Simulation summary

Crystal  Space group  Case  Theory  Remark  Result
CrPd$_6$Sn intermetallic  P4/mmm, tetragonal  Pd$_{Cr}^{0}$, 32-atom cell  r2SCAN  -  DOS within ~0.4 eV of E$_F$ 0.933 states/eV per atom; spin polarization near the Fermi level 25.76 %; total magnetic moment per cell 10.3 μB; largest local magnetic moment (spin contribution) 3.527 μB
LaCuGa intermetallic  P31m, trigonal  H$_{i}^{0}$, 27-atom cell  LDA  -  DOS within ~0.4 eV of E$_F$ 0.566 states/eV per atom
ordered Hf$_2$Sn$_{0.5}$Ge$_{0.5}$  P4/mcc, tetragonal  V$_{Hf}^{0}$, 24-atom cell  r2SCAN+SOC  -  DOS within ~0.4 eV of E$_F$ 0.645 states/eV per atom
B1 CrN  -  Pt$_{Cr}$, 1 in 16  r2SCAN  not the ground state  DOS within ~0.4 eV of E$_F$ 0.205 states/eV per atom; spin polarization near the Fermi level 49.26 %; total magnetic moment per cell 45.53 μB; largest local magnetic moment (spin contribution) 2.713 μB
Rh$_2$Cu$_5$ intermetallic  P-1, triclinic  H$_{i}^{0}$, 28-atom cell  r2SCAN+D3(BJ)  -  DOS within ~0.4 eV of E$_F$ 0.847 states/eV per atom
D019 WIr$_3$  P6$_3$/mmc, hexagonal  Cd$_{W}$, 1 in 6  BLYP  -  DOS within ~0.4 eV of E$_F$ 0.506 states/eV per atom
Sr$_2$Ir$_4$SnSb$_3$ (strontium iridium tin antimonide)  C222, orthorhombic  -  r2SCAN+D3(BJ)  -  DOS within ~0.4 eV of E$_F$ 0.514 states/eV per atom
Mg$_5$Sc$_6$Al intermetallic  Cmmm, orthorhombic  Sn$_{Mg}$ (next to 6 Mg and 8 Sc), 1 in 15  LDA  -  DOS within ~0.4 eV of E$_F$ 0.968 states/eV per atom